First-principles data

r2SCAN meta-GGA predicts that Hf2SiGeO8 [Cmmm] has a bulk modulus B0 of 256 GPa.